DFT results

ordered W<sub>0.5</sub>Mo<sub>0.5</sub>(100) slab (space group C2/m, #12), film 8.9 angstroms in thickness / r2SCAN+SOC (remark: doubtful: it includes the strain energy of another functional's geometry) / surface energy σ 3.29 J/m2
monoclinic InGaO<sub>3</sub>(100) slab, film 19.0 angstroms in thickness / DFT (PBE) (remark: doubtful: it includes the strain energy of another functional's geometry) / surface energy σ 0.35 J/m2
rock-salt lithium hydride(001) slab, film 4.0 angstroms in thickness / rSCAN / surface energy σ 0.36 J/m2
GeSc<sub>2</sub>Se<sub>2</sub>Te<sub>2</sub>(010) slab (space group Imm2, #44), film 14.2 angstroms in thickness / DFT (PBEsol) / surface energy σ 0.34 J/m2
divanadium nitride(110) slab (space group I4<sub>1</sub>/amd, #141), film 5.6 angstroms in thickness / WC (remark: doubtful: it includes the strain energy of another functional's geometry) / surface energy σ 3.06 J/m2
GdInN<sub>2</sub>(11-20) slab (space group R-3m, #166), film 3.5 angstroms in thickness / PET-OMat-S (machine-learned potential) / surface energy σ 1.17 J/m2
In4AlSb5 (space group R3m), (11-20) surface, 4.6 Å film / DFT (PBEsol) / surface energy σ 0.40 J/m2
B2 potassium iodide(110) slab, film 15.4 angstroms in thickness / DFT (r2SCAN) (remark: doubtful: it includes the strain energy of another functional's geometry) / surface energy σ 0.16 J/m2; vs expt.: KI (Fm-3m): surface energy = 0.139 J/m² ((001) face, extrapolated to 0 K, cleavage or contact angle)
InSe (space group Pnnm), (010) surface, 22.1 Å film / WC (remark: doubtful: it includes the strain energy of another functional's geometry) / surface energy σ 0.60 J/m2
CoWP(001) slab (space group Pnma, #62), film 13.5 angstroms in thickness / DFT (PBE) / surface energy σ 2.43 J/m2
bismuth antimonide(11-20) slab (space group R3m, #160), film 8.9 angstroms in thickness / DFT (PBE) (remark: doubtful: it includes the strain energy of another functional's geometry) / surface energy σ 0.28 J/m2
B2 PtAl(110) slab (space group Pm-3m, #221), film 13.0 angstroms in thickness / MEAM (force field) / surface energy σ 1.85 J/m2
CaGa<sub>2</sub>Sb<sub>2</sub>(11-20) slab (space group R-3m, #166), film 6.5 angstroms in thickness / rSCAN (remark: doubtful: it includes the strain energy of another functional's geometry) / surface energy σ 0.69 J/m2
ordered NiGe<sub>0.5</sub>Si<sub>0.5</sub>(100) slab (space group Pmn2<sub>1</sub>, #31), film 8.4 angstroms in thickness / MACE-MPA-0 (machine-learned potential) / surface energy σ 1.58 J/m2
CrFe<sub>2</sub>(10-10) slab (space group P-3m1, #164), film 10.3 angstroms in thickness / MEAM (force field) / surface energy σ 2.47 J/m2
ordered AlP<sub>0.5</sub>As<sub>0.5</sub>(11-20) slab (space group R3m, #160), film 13.8 angstroms in thickness / PBE+D3 (remark: doubtful: it includes the strain energy of another functional's geometry) / surface energy σ 1.00 J/m2
Ag2BrI (space group C2/m), (100) surface, 12.8 Å film / DFT (PBE) (remark: doubtful: the cells may differ in a second way, such as a distortion that only some of them made, so their differences needn't come from the stated change) / surface energy σ 0.00 J/m2
NbW<sub>2</sub>SiGe<sub>5</sub>(010) slab (space group Cm, #8), film 7.0 angstroms in thickness / PET-OMat-S (machine-learned potential) / surface energy σ 1.54 J/m2
PdNiSi(10-10) slab (space group P-62m, #189), film 21.3 angstroms in thickness / CHGNet 0.3.0 (machine-learned potential) / surface energy σ 1.01 J/m2
Mo<sub>3</sub>CrN<sub>4</sub>(10-10) slab (space group P-3m1, #164), film 12.2 angstroms in thickness / SevenNet-l3i5 (machine-learned potential) / surface energy σ 1.82 J/m2
NbW<sub>2</sub>(010) slab (space group Cmmm, #65), film 4.5 angstroms in thickness / RPBE (remark: doubtful: it includes the strain energy of another functional's geometry) / surface energy σ 2.69 J/m2
GeSi<sub>2</sub>C<sub>2</sub>Sn(100) slab (space group Imm2, #44), film 4.7 angstroms in thickness / SevenNet-l3i5 (machine-learned potential) / surface energy σ 1.26 J/m2
trirutile magnesium tantalate(100) slab, film 7.1 angstroms in thickness / DFT (PBEsol) / surface energy σ 1.22 J/m2
MoAg(010) slab (space group P2<sub>1</sub>/m, #11), film 12.3 angstroms in thickness / MACE-MPA-0 (machine-learned potential) / surface energy σ 1.58 J/m2
Zr<sub>2</sub>CN(11-20) slab (space group R-3m, #166), film 9.9 angstroms in thickness / DFT (PBE) / surface energy σ 2.98 J/m2
β-silicon nitride(0001) slab, film 5.8 angstroms in thickness / DFT (PBE) (remark: doubtful: it includes the strain energy of another functional's geometry) / surface energy σ 2.60 J/m2; vs expt.: Si3N4 (phase not stated): mean surface energy = 1.8 J/m² (clean powder surface)
osmium dioxide(100) slab (space group P4<sub>2</sub>/mnm, #136), film 8.9 angstroms in thickness / MACE-MPA-0 (machine-learned potential) / surface energy σ 1.74 J/m2
Ti<sub>2</sub>CSi(100) slab (space group Imm2, #44), film 8.8 angstroms in thickness / PET-OMAD-S (machine-learned potential) / surface energy σ 2.32 J/m2
HfTiN2 (space group P-6m2), (11-20) surface, 9.1 Å film / DFT (PBEsol) / surface energy σ 2.94 J/m2
MgLiBi(110) slab (space group F-43m, #216), film 9.2 angstroms in thickness / BLYP (remark: doubtful: it includes the strain energy of another functional's geometry) / surface energy σ -0.22 J/m2
Cd<sub>2</sub>AsCl(11-20) slab (space group P3m1, #156), film 4.4 angstroms in thickness / WC (remark: doubtful: it includes the strain energy of another functional's geometry) / surface energy σ 0.13 J/m2
α-cristobalite GeO2 (space group P41212), (001) surface, 7.2 Å film / DFT (PBEsol) / surface energy σ 1.55 J/m2